At the r2SCAN with HSE06 band edges level, the sodium palladium oxide Na2PdO2 [No. 71] shows a p type limit above valence band of -1.11 eV and a n type limit below conduction band of 0.76 eV. At the r2SCAN with HSE06 band edges level, TiGeO4 [No. 14] (remark: only lower bounds) shows a p type limit above valence band of 1.11 eV and a n type limit below conduction band of -0.18 eV. At the r2SCAN with HSE06 band edges level, Cu6Hg3As4S12 [R3] shows a p type limit above valence band of -0.08 eV and a n type limit below conduction band of 0.88 eV. According to r2SCAN with HSE06 band edges, trirutile-type magnesium tantalate (remark: only lower bounds) has a p type limit above valence band of 1.76 eV and a n type limit below conduction band of 0.18 eV. According to r2SCAN+rVV10 with HSE06 band edges, Re6Se7I4 [R3c] (remark: only lower bounds) has a p type limit above valence band of 0.19 eV and a n type limit below conduction band of 1.28 eV. According to r2SCAN with HSE06 band edges, Sn5W8O22 [P63/m] (remark: only lower bounds) has a p type limit above valence band of 0.62 eV and a n type limit below conduction band of 0.19 eV. According to r2SCAN+rVV10 with HSE06 band edges, 2H-molybdenum diselenide [No. 194] (remark: only lower bounds; The perfect crystal gains by a distortion that a defect or a carrier set off in another calculation, so it is probably unstable at 0 K, and these numbers are for the undistorted form) has a p type limit above valence band of -1.14 eV and a n type limit below conduction band of -0.93 eV. According to r2SCAN with HSE06 band edges, ilmenite-type MgGeO3 [R-3] has a p type limit above valence band of 2.01 eV and a n type limit below conduction band of 1.15 eV. According to r2SCAN+rVV10 with HSE06 band edges, the calcium tin arsenide Ca5Sn2As6 [No. 55] has a p type limit above valence band of -0.50 eV and a n type limit below conduction band of -0.36 eV. According to r2SCAN with HSE06 band edges, LiNbO3-type ZnTiO3 [R3c] has a p type limit above valence band of 2.05 eV and a n type limit below conduction band of 0.91 eV. According to r2SCAN with HSE06 band edges, chalcopyrite zinc germanium arsenide has a p type limit above valence band of -0.39 eV and a n type limit below conduction band of 0.03 eV. At the r2SCAN with HSE06 band edges level, magnesium pyrovanadate (Mg2V2O7) [No. 2] (remark: only lower bounds) shows a p type limit above valence band of 1.92 eV and a n type limit below conduction band of 0.16 eV.